Simulation summary

TiAl3-type InPd3 in #139, +3% uniaxial deformation along [100], cell otherwise fixed
functional: AM05
calculated VBM–CBM gap: 0.00 eV

Zn3Hg2Mg3S8 in #156
functional: PET-OMat-S (machine-learned potential)
bulk modulus: 57 GPa

GaAgTi in #194
functional: optB88-vdW
calculated VBM–CBM gap: 0.00 eV

GaAgZn2Se4 in #38
functional: r2SCAN meta-GGA
average volume per atom: 24.2 A^3/atom

Sn2Ga2Y2N in #139, with the lattice vectors of Y2Ga2Ge2N
functional: r2SCAN meta-GGA
D(E) averaged from about 0.2 eV below to about 0.2 eV above EF: 0.369 states/eV per atom

LaMnGe in Pmmn, spins up-up-down-down
functional: AM05
net magnetization: 0.00 Bohr magnetons per atom

Fe8Co2Mn in #12
functional: DFT (PBEsol)
average volume per atom: 10.9 A^3/atom

HgRb4P2 in #166
functional: PET-OMAD-S (machine-learned potential)
C44: 4.22 GPa
Poisson's ratio (Voigt–Reuss–Hill average): 0.312
longitudinal wave velocity of the polycrystalline aggregate: 2.581 km s⁻¹
S-wave velocity of the polycrystalline material: 1.349 km s⁻¹
θD from elastic constants: 132.8 K

CoIrSi in #129
functional: SevenNet-l3i5 (machine-learned potential)
minimum optical phonon frequency ω_min at the Γ point (imaginary modes negative): 73.54 cm-1

Zn2CdSeTe2 in #156, +1.5% strain applied along the [11-20] axis
functional: MACE-MPA-0 (machine-learned potential)
strain energy Es: 0.949 meV atom⁻¹
uniaxial normal stress (compression negative): 0.669 GPa

Ag2MgGeSe4 in #42
functional: MACE-MPA-0 (machine-learned potential)
average volume per atom: 26.8 A^3/atom

Zn3NiGd2 in #25, +0.75% strain applied along the [010] axis
functional: DFT (PBEsol)
average volume per atom: 18.9 A^3/atom

SnIn2MgO6 in #164, with the lattice vectors of MgGa2SnO6
functional: HSE06+D3
mean nearest-neighbour (NN) spacing: 2.013 Å
mean distance d_avg of the 4 nearest atoms from the In site: 1.999 Å

Mo2Se3Te in P-1, P-1 order with 46% unlike pairs
functional: MACE-MPA-0 (machine-learned potential)
remark: doubtful: it includes the strain energy of another functional's geometry
ΔE vs. Pm order: 20.60 meV atom⁻¹

Ga4AlAs3Sb2 in Imm2, at 1 GPa
functional: DFT (PBEsol)
remark: doubtful: the gap is so narrow that the bands may be inverted
electron effective mass: 0.03 mₑ

BiI in #221
functional: r²SCAN+D3(BJ)
mass per unit volume: 8.659 g/cm3
mean nearest-neighbour (NN) spacing: 3.472 Å
a-axis length: 4.009 Å
minimum nearest-neighbour distance for Bi: 3.472 Å